{"formula": "α-cristobalite SiO2(101) with 4.9 single silanols per nm²", "case": "reaction O-Hf(C5H5)(NMe2)(OH)* + H2O → O-Hf(C5H5)(OH)2* + HNMe2 (co-reactant's ligand exchange; following O-H* + HfCp(NMe2)3 → O-Hf(C5H5)(NMe2)2* + HNMe2 and then O-Hf(C5H5)(NMe2)2* + H2O → O-Hf(C5H5)(NMe2)(OH)* + HNMe2; the grafted Hf is bonded to one O of the surface), 1.63 nm² cell", "xc": "transition-state theory on r²SCAN+rVV10", "remark": "this method missed its lab check on barriers", "base-10 logarithm of the per-site rate (s⁻¹, per free site) of barrier crossing from the gas at 1 Torr and 300 °C": 4.7, "base-10 logarithm of the per-site rate (s⁻¹, per free site) of barrier crossing from the gas at 1 Torr and 400 °C": 4.1, "log₁₀ of the first-order rate constant for reaction from the adsorbed state, in s⁻¹, at 100 °C": 8.8, "log₁₀ of the first-order rate constant for reaction from the adsorbed state, in s⁻¹, at 200 °C": 9.3, "log₁₀ of the first-order rate constant for reaction from the adsorbed state, in s⁻¹, at 300 °C": 9.7, "log₁₀ of the first-order rate constant for reaction from the adsorbed state, in s⁻¹, at 400 °C": 9.9}
{"formula": "H/Si(111) at a coverage of one H on each first-layer Si", "case": "reaction Si-H* + GaMe3 → Si-GaMe2* + CH4 (ligand exchange on a hydrogen-ended surface), 1.15 nm² surface cell", "xc": "transition-state theory on RPBE//r²SCAN+rVV10", "remark": "not checked against measurements", "log10 reaction rate (s⁻¹ per free site, from the gas, 1 Torr, 100 °C)": -22.0, "log10 reaction rate (s⁻¹ per free site, from the gas, 1 Torr, 200 °C)": -17.3, "log10 reaction rate (s⁻¹ per free site, from the gas, 1 Torr, 300 °C)": -14.2, "log10 reaction rate (s⁻¹ per free site, from the gas, 1 Torr, 400 °C)": -12.0}
{"formula": "otherwise H-covered Si(001)-2×1", "case": "reaction Si2H6(g) → SiH3* + SiH3* (dissociative adsorption) at neighbouring atoms of two dimers in one row (bare Ge and bare Ge), 2.36 nm² cell", "xc": "transition-state theory on RPBE//r²SCAN+rVV10", "remark": "r2SCAN+rVV10 missed its lab check on barriers", "base-10 logarithm of the per-site rate (s⁻¹, per free site) of barrier crossing from the gas at 1 Torr and 400 °C": -3.5, "base-10 logarithm of the per-site rate (s⁻¹, per free site) of barrier crossing from the gas at 1 Torr and 600 °C": -2.3, "base-10 logarithm of the per-site rate (s⁻¹, per free site) of barrier crossing from the gas at 1 Torr and 800 °C": -1.5, "base-10 logarithm of the per-site rate (s⁻¹, per free site) of barrier crossing from the gas at 1 Torr and 1000 °C": -1.0}